Simulation summary

formula  space group  system  theory  remark  energy per atom referenced to the Cm-ordered phase with 33% unlike pairs [meV atom⁻¹]
Sn4S5Se3  Cm, #8  Cm order with 46% unlike pairs  r²SCAN  doubtful: it includes the strain energy of another functional's geometry  -0.052
Ga3AlN4  Cm, #8  Cm order with 42% unlike pairs  GGA-PBE  -  -1.640